bare Ru(0001), reaction RuCpEt(CO)2 → Ru(C5H5)Et(CO)* + CO* (RuCpEt(CO)2 = dicarbonyl(cyclopentadienyl)(ethyl)ruthenium) at a full inhibitor layer of butanethiol (bound by BuSH → C4H9S* + ½ H2; 5.7 per nm²), less one molecule per cell,, 1.57 nm² cell by rev-vdW-DF2//r2SCAN+rVV10 (remark: not checked against measurements; the inhibitors move aside, over an unknown barrier; the top may be a constrained point on the way into the layer) -> ΔE‡ relative to the separated reactants 1.18 eV, ΔE‡ shift of the TS level by the inhibitor (inhibited − uninhibited, best site on each) 3.83 eV
polar orthorhombic (Pca21) ZrO2, (111) film at 0% biaxial strain, uniform polarization reversal with oxygen crossing the cation planes, through Pbcm by r2SCAN+rVV10 (remark: this method missed its lab check; real films switch at far lower fields) -> intrinsic switching field from the maximum slope of the energy path, forward 13.9 MV/cm, ideal coercive field from the steepest point of the switching energy profile, backward 13.9 MV/cm
amorphous In-Ga-Zn oxide (In:Ga:Zn = 1:4:1), O atom (bonded to 3 Ga; 2.98 Å from the defect) at an O vacancy (charge +2; the missing O was bonded to 3 Ga; nearest metals Ga at 1.8 Å, Ga at 2.1 Å, Ga at 2.3 Å, In at 2.8 Å and Ga at 3.3 Å) by r2SCAN (remark: such values missed their lab check; a learned potential made the glass; includes a lasting rearrangement of the glass) -> oxygen-17 quadrupolar coupling C_Q 6.05 MHz, η$_Q$ 0.54
thermal ABC-type ALD of TaSi$_2$ (A = TaI$_5$, B = SiH$_4$, C = H$_2$) on Si-terminated TaSi$_2$(10$\bar{1}$2), doses: 10 Pa for 2 s then 100 Pa for 10 s then 100 Pa for 10 s, with 5 s purges by a mean-field microkinetic model on rev-vdW-DF2 (worse than guessing on published processes) (remark: this model missed its lab check; growth from the precursor alone may be false; some by-products' volatility is assumed; saturation is unsure, as dense layers rebuild the surface; etching; that may be false, as this functional puts deposition too far uphill; the amount may depend on the film's assumed reach) -> net Si deposition per ALD cycle at 300 °C -0.51 atoms/nm², net Ta deposition per ALD cycle at 300 °C -0.25 atoms/nm², net Si deposition per ALD cycle at 400 °C -10 atoms/nm², net Ta deposition per ALD cycle at 400 °C -5.0 atoms/nm²
HfO$_2$ (amorphous, 6.7 surface OH per nm²), surface O atom (bonded to Hf, and to Si of the adsorbate; accepting an H bond from O; 1.1 Å below the adsorbate-free surface's top heavy atom) beside reacted Si2Cl6 (split into Cl5Si2 (on O) and Cl (with no bond to the surface)), adsorbed at an areal density of 0.84/nm² by r2SCAN+rVV10 (remark: one small patch, and a learned potential made the glass; other products may be lower) -> O-Hf bond distance 2.09 Å, O–Si bond length to the adsorbate 1.60 Å, d(H···A) of the H-bond accepted from O 1.68 Å
cubic BAs (space group F-43m), interstitial H, in its lowest form at each charge by DD-r2SCAN (remark: not checked against measurements) -> lowest principal value of the defect elastic dipole, q = -1, Fermi energy at the valence-band maximum (expansion positive) 3.6 eV, P$_2$ (principal elastic dipole components ordered P$_1$ ≤ P$_2$ ≤ P$_3$, positive = expansive), q = -1, E$_F$ = E$_{VBM}$ 3.6 eV, largest principal elastic dipole component, q = -1, Fermi level referenced to and set at the VBM (positive sign for lattice dilation) 10.8 eV
single H2O inserted into amorphous In-Ga-Zn oxide (1:3:6 cation ratio) as an intact molecule or an OH pair, at a site beside a void where it rests at charge 0 as two hydroxyls, with O bonded to Zn at 1.96 Å, Zn at 2.01 Å, Zn at 2.08 Å, and O bonded to Zn at 1.96 Å, Zn at 1.97 Å, Fermi level at the conduction band minimum, against water vapour by r2SCAN (remark: a learned potential made the glass; not checked against measurements, and a related check on crystals missed; without dispersion; one site in one model) -> energy of formation for charge state 0 -1.52 eV
Σ51 (117)[1-10] symmetric tilt grain boundary in rock-salt MgO by r2SCAN -> nearest-neighbour Mg–Mg distance 2.69 Å, closest Mg-O distance 1.81 Å, nearest-neighbour O–O distance 2.75 Å
H-covered diamond(111), reaction H(g) + H* → H2(g) (abstraction by a radical) at a surface C atom, in-plane supercell area 0.88 nm² by transition-state theory on HSE06-D3(BJ)//r2SCAN+rVV10 (remark: r2SCAN+rVV10 missed its lab check on barriers) -> log10 of the gas-surface reaction rate in s⁻¹ per free site at a reactant gas pressure of 1 Torr and 700 °C 5.1, log10 of the gas-surface reaction rate in s⁻¹ per free site at a reactant gas pressure of 1 Torr and 900 °C 5.2, log10 of the gas-surface reaction rate in s⁻¹ per free site at a reactant gas pressure of 1 Torr and 1100 °C 5.3
gaseous PBr, name: phosphorus monobromide by ωB97X-D3(BJ) -> Hirshfeld charge on P 0.05 e, Hirshfeld charge on Br -0.05 e, Hirshfeld spin density on P 1.72, Hirshfeld spin density on Br 0.28
W on Hf's site in amorphous Hf41Si11N48, mean over sites by r2SCAN (remark: not checked against measurements; a learned potential made the glass) -> substitution energy with bulk W and bulk Hf as reference states 3.38 eV
gas-phase reaction AsCl2(SMe) → AsCl2 + SMe by a collision-limit estimate on r2SCAN-D4//PBE0-D3(BJ) (remark: not checked against measurements) -> upper-bound log10 k(p→∞) at 200 °C, with k in s⁻¹ -7.2, upper-bound log10 k(p→∞) at 300 °C, with k in s⁻¹ -2.7, upper-bound log10 k(p→∞) at 400 °C, with k in s⁻¹ 0.5
a-Al$_2$O$_3$ with an OH site density of 7.2 sites/nm², reaction O-H* + MoO2Cl2 → O-MoO2Cl* + HCl at a full inhibitor layer of dichlorodimethylsilane (bound by SiMe2Cl2 + H* → SiC2H6Cl* + HCl; 3.6 per nm²), less one molecule per cell,, A = 1.11 nm², P = 10 Pa by transition-state theory on HSE06-D3(BJ)//r2SCAN+rVV10 (remark: not checked against measurements; one patch of a glass that a learned potential made; the slab has a lower form; with estimated vibrations) -> common logarithm of the net per-site reaction rate in s⁻¹ at 250 °C, competition from other reactions ignored -6.6, common logarithm of the net per-site reaction rate in s⁻¹ at 400 °C, competition from other reactions ignored -5.4, common logarithm of the net per-site reaction rate in s⁻¹ at 550 °C, competition from other reactions ignored -4.6
α-Ti$_2$Be$_{17}$, r2SCAN-relaxed structure by PBEsol -> Fermi velocity averaged over the Fermi surface 5.10 ×10⁵ m/s
w-Al$_{0.67}$Sc$_{0.33}$N:La with La at 12.5% of cation sites, zero stress, single Al$_{26}$Sc$_{16}$La$_6$N$_{48}$ SQS, monodomain state by LDA (remark: not checked against measurements) -> e$_{33}$ 2.46 C m⁻², e$_{31}$ -0.77 C m⁻², e$_{15}$ -0.44 C m⁻², substrate-clamped piezoelectric coefficient (e$_{31}$,f) -2.32 C m⁻²
gas-phase dissociative electron attachment e⁻ + Ru(C4H6)(CO) → Ru(CO)⁻ + 1,3-C4H6, ligand: butadiene by ωB97M-V//ωB97X-D3(BJ) (remark: not checked against measurements) -> reaction threshold energy from thermochemistry at 0 K 1.55 eV